{"compound": "Ag₂ThF₆", "space_group": "Immm, no. 71", "method": "r²SCAN", "energy separation between the two highest valence bands [eV]": 0.03}
{"compound": "tristrontium dibismuthide", "space_group": "R3̄c, no. 167", "method": "r2SCAN+rVV10", "EFG Vzz (Sr) [×10²¹ V/m²]": 6.65, "η of the EFG at Sr": 0.20, "magnitude of e²qQ/h at the Sr site [MHz]": 49.1, "highest NQR transition frequency for Sr [MHz]": 8.15, "EFG Vzz (Bi) [×10²¹ V/m²]": 2.85, "η of the EFG at Bi": 0.00}
{"compound": "ScHf₃S₆", "space_group": "C2/m, no. 12", "method": "r²SCAN", "wavelength of the reflectance dip [nm]": 560, "R_min at the reflectivity dip [%]": 12}
{"compound": "Sc2AlVO6", "space_group": "R3", "method": "r2SCAN+U", "n-type DOS effective mass [m₀]": 10, "effective density of states in the conduction band at 300 K [cm^-3]": 8.5e+20, "splitting between the lowest CB and the next like-spin CB [eV]": 0.94, "mh* [m₀]": 13, "mdh* [m₀]": 16, "VB effective density of states at 300 K [cm^-3]": 1.6e+21}
{"compound": "VIr₆Al₅", "space_group": "Immm, no. 71", "method": "r²SCAN", "average volume per atom [Å³ per atom]": 14}
{"compound": "TcBr3Cl", "space_group": "Cc", "method": "r2SCAN+rVV10", "average volume per atom [Å³ per atom]": 28}
{"compound": "Ni₃Pt₂Al₄", "space_group": "C2/m, no. 12", "method": "r²SCAN", "ħω_p (intraband, unscreened) [eV]": 5.50, "lowest principal unscreened plasma frequency [eV]": 4.73, "lowest plasmon frequency [eV]": 19.55, "plasmonic FOM (−Re ε/Im ε) at 633 nm": 0.34, "solar absorptance at zero transmittance [%]": 39, "visible light transmittance of a 10 nm film [%]": 35}
{"compound": "Pb₃O₂I₂", "space_group": "Pnma, no. 62", "method": "HSE06", "calculated Eg [eV]": 2.9}
{"compound": "Ba₈Ni₂Rh", "space_group": "C2/m, no. 12", "method": "r2SCAN+rVV10", "n(Ba 5p) per atom summed over filled states": 6.0, "centre of gravity of the occupied Ba 5p states with respect to the Fermi energy [eV]": -14.22, "n(Ni 3d) per atom summed over filled states": 9.1, "centre of gravity of the occupied Ni 3d states with respect to the Fermi energy [eV]": -1.40, "n(Rh 4d) per atom summed over filled states": 9.1, "centre of gravity of the occupied Rh 4d states with respect to the Fermi energy [eV]": -1.99}
{"compound": "Hf2Ir3Al", "space_group": "P63/mmc", "method": "r²SCAN", "abs. cross section per particle volume (small sphere in water, 400–700 nm) [μm²/μm³]": 13, "abs. cross section per particle volume (small sphere in water, 700–1350 nm) [μm²/μm³]": 3.9}
{"compound": "Ca₃In₁₁", "space_group": "Immm, no. 71", "method": "r²SCAN", "rigidity modulus [GPa]": 9.2, "modulus of elasticity in tension [GPa]": 25.8, "Poisson's coefficient ν": 0.40, "ρ [g/cm³]": 6.06, "bulk modulus (K) [GPa]": 42.3, "AU": 0.69}
{"compound": "C₂₀H₃₆NiS₈", "space_group": "P1̄, no. 2", "method": "r2SCAN+rVV10", "EFG Vzz (Ni) [×10²¹ V/m²]": -10.5, "η of the EFG at Ni": 0.63, "magnitude of e²qQ/h at the Ni site [MHz]": 41.0, "highest NQR transition frequency for Ni [MHz]": 21.8}